Calculated properties

interstitial H near the interface of HfO2 on GaN(0001), 2.5 Å into the GaN from interface 1, the Ga face, (0001), of GaN against HfO2, bonded to 1 N at charge +1, bonded to 3 Ga at charge -1 / DFT-HSE06 (remark: one site in one model; a metastable level; this method missed its lab check) / vertical level above valence band of GaN (charge 0 to -1): 3.07 eV / relaxation energy after the vertical transition (charge 0 to -1): 1.17 eV / vertical level above valence band of GaN (charge -1 to 0): 0.96 eV / relaxation energy after the vertical transition (charge -1 to 0): 0.94 eV / mass-weighted displacement ΔQ between the charge states (0/-1): 2.3 amu^½ Å
Ga vacancy near the Al2SiO5/GaN(0001) interface, 6.1 Å into the GaN from interface 1, the Ga face, (0001), of GaN against Al2SiO5, at a site bonded to 4 N / DFT-HSE06 (remark: one site in one model; a metastable level; the defect moves or rebonds away from this site; a broken-symmetry spin state; this method missed its lab check; includes rebonding) / vertical level above valence band of GaN (charge +2 to +1): 2.88 eV / relaxation energy after the vertical transition (charge +2 to +1): 1.21 eV / mass-weighted displacement ΔQ between the charge states (+2/+1): 13.5 amu^½ Å
V_Ga near the interface of pseudomorphic Al0.25Ga0.75N on GaN(0001), 1.0 Å into the GaN from interface 1, the Ga face, (0001), of GaN against Al0.25Ga0.75N, at a site bonded to 4 N / DFT-HSE06 (remark: one site in one model; this method missed its lab check) / vertical level above valence band of GaN (charge -1 to -2): 2.41 eV / relaxation energy after the vertical transition (charge -1 to -2): 0.60 eV / vertical level above valence band of GaN (charge -2 to -1): 1.28 eV / relaxation energy after the vertical transition (charge -2 to -1): 0.54 eV / mass-weighted displacement ΔQ between the charge states (-1/-2): 1.8 amu^½ Å